Computed values

We ran DFT (r2SCAN) on neutral Ni on the Fe site in Fe2Ir9Ni (space group P4/mmm) (supercell size: 48 atoms) and found that its density of states within about 0.4 eV of the Fermi level is 1.026 states/eV per atom, its spin polarisation near the Fermi level is 7.15 %, its net spin moment of the cell is 34.71 μB and its largest spin moment on one atom is 3.202 μB.
When In4GaAsSb4 (space group R3m) is calculated with DFT-LDA, the density of states within about 0.4 eV of the Fermi level is 0.074 states/eV per atom.
When an As dopant on an Ir site in IrAl3 (space group P63/mmc) (12.5% As doping) is calculated with DFT-LDA, the density of states within about 0.4 eV of the Fermi level is 0.250 states/eV per atom.
When NiAs-type cobalt monoantimonide is calculated with r2SCAN+SOC, the density of states within about 0.4 eV of the Fermi level is 0.667 states/eV per atom.
When Ba3ZrTa2O9 (space group P4/mmm) is calculated with DFT (r2SCAN), the density of states within about 0.4 eV of the Fermi level is 0.191 states/eV per atom.
When Sc4Au3In (space group C2/m) is calculated with DFT (PBEsol), the density of states within about 0.4 eV of the Fermi level is 0.864 states/eV per atom.
We ran DFT (PBEsol) on a neutral vacant Co site (14-fold site) in RuCo2Ni3Al6 (space group I4mm) (supercell size: 24 atoms) and found that its density of states within about 0.4 eV of the Fermi level is 0.478 states/eV per atom, its net spin moment of the cell is 0.000 μB and its largest spin moment on one atom is 0.000 μB.
We ran HSEsol on a Ga dopant on an Al site in InAlTe3 (space group R3m) (1/7 substitution) and found that its density of states within about 0.4 eV of the Fermi level is 0.032 states/eV per atom.
When N substituting for S (site 4 of 4) in TaWV2S8 (space group P-6m2) (1 in 24) is calculated with rVV10, the density of states within about 0.4 eV of the Fermi level is 0.425 states/eV per atom, the spin polarisation near the Fermi level is -20.66 %, the net spin moment of the cell is 5.676 μB and the largest spin moment on one atom is 0.856 μB.
We ran optB86b-vdW on CaMgCu (space group P4/nmm) and found that its density of states within about 0.4 eV of the Fermi level is 0.590 states/eV per atom.
We ran r2SCAN+D3(BJ) on Hf4NbS10 (space group C2/m) and found that its density of states within about 0.4 eV of the Fermi level is 0.266 states/eV per atom.
We ran hybrid DFT (HSE06) on neutral interstitial N in YRuAl11 (space group P-1) (supercell size: 26 atoms) and found that its density of states within about 0.4 eV of the Fermi level is 0.313 states/eV per atom.
We ran HISS on the neutral Y self-interstitial in CaY2Te3 (space group P-3m1) (supercell size: 24 atoms) and found that its density of states within about 0.4 eV of the Fermi level is 0.402 states/eV per atom.
When a Sn dopant on a Mg site (next to 2 Ag, 1 Au, 5 La and 4 Mg) in Mg4La2AuAg (space group Amm2) (1/16 substitution) is calculated with mBEEF, the density of states within about 0.4 eV of the Fermi level is 0.627 states/eV per atom.
When Ti5Ru6Zn (space group Immm) is calculated with OFR2, the density of states within about 0.4 eV of the Fermi level is 0.525 states/eV per atom.
When an Au dopant on a Zn site in MoZn6 (space group Fm-3m) (1/24 substitution) is calculated with hybrid DFT (HSE06), the density of states within about 0.4 eV of the Fermi level is 0.398 states/eV per atom.
When a Zn dopant on a Sn site in CaIrGaSn (space group Cmc21) (1/8 substitution) is calculated with hybrid DFT (HSE06), the density of states within about 0.4 eV of the Fermi level is 0.369 states/eV per atom.
We ran hybrid DFT (HSE06) on neutral Ni on the Cu site in Sc2HfNiCu2Al3 (space group Cm) (supercell size: 27 atoms) and found that its density of states within about 0.4 eV of the Fermi level is 0.394 states/eV per atom.
When Ta2FeIr2NiZn2 (space group P-4m2) is calculated with DFT (PBEsol), the density of states within about 0.4 eV of the Fermi level is 0.476 states/eV per atom.
When a neutral vacant Ta site (next to 8 Ru, 4 Ta and 2 Ti) in TiTaRu2 (space group Cmmm) (supercell size: 24 atoms) is calculated with r2SCAN-L, the density of states within about 0.4 eV of the Fermi level is 0.455 states/eV per atom.
We ran rMS-RPBEl on a neutral vacant Pt site (site 2 of 4) in Hf2Pt9Ga (space group P4/mmm) (supercell size: 24 atoms) and found that its density of states within about 0.4 eV of the Fermi level is 0.371 states/eV per atom.
When a Fe dopant on a Pt site (next to 8 Nb and 4 Pt) in Nb2Pt3 (space group C2/m) (1/21 substitution) is calculated with DFT (PBEsol), the density of states within about 0.4 eV of the Fermi level is 0.681 states/eV per atom.
We ran r2SCAN+rVV10 on ScPt2Zn (space group I4/mmm) and found that its density of states within about 0.4 eV of the Fermi level is 0.293 states/eV per atom.
We ran WC on CoAl2 (space group Fm-3m) and found that its density of states within about 0.4 eV of the Fermi level is 0.598 states/eV per atom.
We ran DFT (r2SCAN) on MnFePt2Ni8 (space group C2/m) and found that its density of states within about 0.4 eV of the Fermi level is 0.761 states/eV per atom, its spin polarisation near the Fermi level is -59.94 %, its shear modulus (Hill average) is 100.0 GPa, its Young's modulus (Hill average) is 258.8 GPa, its largest spin moment on one atom is 3.821 μB and its energy of mixing from MnPtNi4 and FePtNi4 in the Cmmm structure is -2.798 meV/atom.
We ran r2SCAN+rVV10 on Mg substituting for Ag (next to 12 Ag) in NiAg7 (space group Fm-3m) (1 in 28) and found that its density of states within about 0.4 eV of the Fermi level is 0.337 states/eV per atom.
When an Ag dopant on an In site in D019 Ni3In (1/6 substitution) is calculated with OFR2, the density of states within about 0.4 eV of the Fermi level is 1.088 states/eV per atom, the spin polarisation near the Fermi level is -35.95 % and the largest spin moment on one atom is 0.322 μB.
We ran DFT (PBEsol) on a neutral vacant Bi site (5-fold site) in RhPt2Bi4 (space group C2/m) (supercell size: 28 atoms) and found that its density of states within about 0.4 eV of the Fermi level is 0.519 states/eV per atom.
We ran AM05 on Ti5CuSb2 (space group I4/mcm) and found that its density of states within about 0.4 eV of the Fermi level is 1.183 states/eV per atom.
We ran DFT-LDA on PdPtCu2 (space group P4/mmm) (remark: doubtful: the average over energy may be far from the value at the Fermi level itself, and can even change the other way) and found that its density of states within about 0.4 eV of the Fermi level is 1.172 states/eV per atom.
When neutral Al on the Si site in RuRhAlSi (space group F-43m) (supercell size: 32 atoms) is calculated with DFT (PBEsol), the density of states within about 0.4 eV of the Fermi level is 0.278 states/eV per atom.
When Mn2Zn5 (space group C2/c) is calculated with hybrid DFT (HSE06) (remark: not the ground state), the density of states within about 0.4 eV of the Fermi level is 0.276 states/eV per atom, the spin polarisation near the Fermi level is -28.26 % and the largest spin moment on one atom is 4.168 μB.